Computed values

Formula & Symmetry & System & Method & Remark & Result \\
\hline
RuPdO$_4$ & Cmmm, orthorhombic & (100) surface, 9.5 Å slab & PBEsol & - & work function Φ 6.36 eV \\
NaC$_2$O$_2$ & P2$_1$/c, monoclinic & neutral sodium vacancy defect (VNa), relative to the pure elements, supercell of 40 atoms & PBEsol & - & formation energy E$_f$ 3.38 eV \\
GeSi$_5$C$_5$Sn & Pm, monoclinic & substitutional bismuth on the tin site (BiSn), 1 of 4 replaced & AM05 & doubtful: it includes the strain energy of another functional's geometry & substitution energy 2.45 eV \\
Mg$_6$PtIn$_2$ & P31m, trigonal & substitutional silver on the indium site (AgIn), 1 of 12 replaced & HSE06 & - & D(E) averaged from about 0.4 eV below to about 0.4 eV above E$_F$ 0.304 states/eV per atom \\
Sc$_3$BiS$_6$ & P2$_1$/m, monoclinic & - & LDA & - & m$_e$* 0.97 m0 \\
MgGa$_2$Al$_2$ & I4/mmm, tetragonal & (100) surface, 8.2 Å slab & rMS-RPBEl & - & theoretical bandgap 0.00 eV \\
V2AlN & P63/mmc & (11-20) surface, 5.7 Å film & PBEsol & - & surface energy σ 2.64 J/m2 \\
Sc$_4$Rh$_3$Cu & P4/mmm, tetragonal & - & SevenNet-l3i5 (machine-learned potential) & - & G$_{VRH}$ 30.92 GPa; modulus of elasticity (Hill average) 85.47 GPa; single-crystal elastic constant C11 158.5 GPa; single-crystal elastic constant C12 105.0 GPa; single-crystal elastic constant C13 102.7 GPa; single-crystal elastic constant C33 151.3 GPa \\